Computed values

formula; space group; method; remark; result
MgZn₃Se₂Te₂; Amm2; PBEsol; -; "hole effective mass (harmonic mean over directions) 0.238 m0; isotropic shear modulus μ (Hill approximation) 21.37 GPa; E_Hill 56.32 GPa; isotropic Poisson ratio (VRH) 0.318; polycrystalline longitudinal elastic wave velocity vl 3.988 km/s"
AuNCO; Cmcm; rev-vdW-DF2; doubtful; hole effective mass (harmonic mean over directions) 0.505 m0